- cobalt phosphoselenide (#198): r2SCAN+rVV10 cell volume per atom 14.4 Å³ per atom
- Ti2RhNiSb2 (#160): DFT (PBEsol) D(E) averaged from about 0.4 eV below to about 0.4 eV above EF 0.937 states/eV per atom